First-principles data

r2SCAN gives LaYMn4Si4 in P4/mmm a V/N of 17.7 Å3/atom.
r2SCAN predicts that the (11-20) surface of V2Ru3In in P-3m1 has a WF of 4.65 eV.
r2SCAN gives K2PO3F in Pnma a total magnetic moment per atom of 0.00 μB/atom.
r2SCAN gives the (11-21) surface of YNi5 in P6/mmm a WF of 4.15 eV.
r2SCAN+U gives La3FeO6 in Cmc2_1 a ρ_calc of 5.94 g/cm³ and a decomposition energy ΔE_d (compound minus competing phases) of 10 meV/atom.
r2SCAN predicts that Ti2Sn3 in Cmce has an E_f of -0.30 eV atom⁻¹.
r2SCAN+rVV10 predicts that a (213)-oriented surface of Pd2SeI2 in I4_1/amd (remark: may be polar) has a surface formation energy of 0.50 J m⁻².
r2SCAN predicts that L12 MnNi3 in Pm-3m has a K_0 of 190 GPa.
r2SCAN+U predicts that MnFe2O4 in Imma has a modulus of rigidity of 71 GPa and a Young's modulus of 190 GPa.
r2SCAN gives LiScO2 in I4_1/amd a V/N of 10.1 Å3/atom.
r2SCAN+rVV10 predicts that Ag2HgSnSe2S2 in Pc has a calculated minimum direct band gap of 0.16 eV.
r2SCAN gives YPtSb in F-43m an energy of the PbFCl-type phase relative to this phase of 294 meV/atom.
r2SCAN gives Mn5Ir in Cmmm an E_f of -0.23 eV atom⁻¹.
r2SCAN gives Ba4ZnSi3 in Amm2 an E_f of -0.42 eV atom⁻¹.
r2SCAN+rVV10 gives SrP3 in C2/m a V/N of 22.1 Å3/atom.
AFQMC on cohesion (with the RPA's size correction) predicts that ZnGa2SiAs4 in I-42m has a cohesive energy from auxiliary-field quantum Monte Carlo of 3.325 eV atom⁻¹ and a fraction of the cohesive energy due to electron correlation of 50 %.